First-principles data

HSE06 on r2SCAN geometries predicts that a Ga atom (bonded to 4 O; 3.55 Å from the defect) at an O vacancy (charge +2; the missing O was bonded to 2 In and 1 Zn; nearest metals Zn at 2.0 Å, In at 2.1 Å, In at 2.3 Å, Zn at 2.7 Å and Zn at 3.1 Å) in amorphous form of InGaZnO4 (remark: such values missed their lab check; a learned potential made the glass) has a gallium-71 quadrupolar coupling C_Q of 10.5 MHz. transition-state theory on r2SCAN+rVV10 predicts that the reaction HfCl4 → HfCl3* + Cl* at a full inhibitor layer of butylphosphonic acid (bound by BuPO3H2 + OH* → PC4H10O3* + H2O; 3.3 per nm²) on amorphous HfO2 with 6.7×10¹⁴ OH/cm² (1.19 nm² slab cell, gas phase at 10 Pa) (remark: not checked against measurements; a lower path may exist; from a constrained structure, not a true saddle; one patch of a glass that a learned potential made; the top may be a constrained point on the way into the layer; with estimated vibrations) has a log10 of the pre-exponential factor for the reaction from the adsorbed state in s⁻¹ at 250 °C of 13.0 and a log k (base 10, k in s⁻¹) for the surface reaction from the adsorbed state at 250 °C of 2.7.